Calculated properties

Q: What does PET-OMAD-S (machine-learned potential) give for Ga5AlP6 (C222)?
A: The volume is 20.2 Å³ per atom.

Q: What does Vashishta (force field) give for cubic indium phosphide (F$\bar{4}$3m) (uniaxial strain ∥ [110]: -2.25%, transverse dimensions constant)?
A: The lowest optical phonon at the zone centre (negative if imaginary) is 336.1 cm⁻¹.

Task: estimate the DFT-PBEsol result for Cr$_2$S$_3$ (chromium(III) sulfide) (R$\bar{3}$).
Answer: density 4.227 g/cm³, mean distance to the nearest neighbour 2.341 Å, lattice constant a 5.787 Å, lattice constant c 16.27 Å and mean distance from the S site to its 4 nearest neighbours 2.354 Å
When it is measured, the density is 3.77 g/cm³ (rhombohedral) and a = 5.939, c = 16.65 Å (rhombohedral).

Task: estimate the DFT-PBEsol result for Y8O8STe3 (P4/mmm).
Answer: density 5.759 g/cm³, mean distance to the nearest neighbour 2.442 Å, lattice constant a 3.854 Å, lattice constant c 24.35 Å and mean distance from the Y site to its 4 nearest neighbours 2.215 Å

Q: What does Stillinger-Weber (force field) give for Hg4SeTe2S (Aem2) (-2.25% biaxial strain in the (001) plane)?
A: The volume is 29.4 Å³ per atom.

Task: estimate the rSCAN result for MoTa$_2$ (P$\bar{3}$m1) (same cell size and shape as W$_2$Mo).
Answer: density of states within about 0.2 eV of the Fermi level 0.836 states/eV per atom and mean Fermi velocity 4.972 10⁵ m/s

Task: estimate the PET-MAD-S 1.6 (machine-learned potential) result for CSi$_2$ (Imm2).
Answer: lowest optical phonon at the zone centre (negative if imaginary) 229.8 cm⁻¹

Task: estimate the DFT-r2SCAN result for Pb3Mn2O7 (I4/mmm).
Answer: net moment 0.51 μB per atom

Task: estimate the SCAN result for LaTiAl2O6 (P-3m1).
Answer: density of states within about 0.2 eV of the Fermi level 0.340 states/eV per atom, spin polarisation near the Fermi level 100 % and largest spin moment on one atom 0.909 μB

Q: What does DFT-HSE06 give for In$_2$SeS (P$\bar{6}$m2) (+3% biaxial strain parallel to (0001))?
A: The calculated smallest direct gap is 0.784 eV.

Q: What does PET-MAD-S 1.6 (machine-learned potential) give for Al4AsSb3 (Amm2)?
A: The elastic Debye temperature is 291.4 K.

Q: What does DFT-HSE06 give for TlCsBr$_3$ (Fm$\bar{3}$m)?
A: The calculated smallest direct gap is 1.597 eV.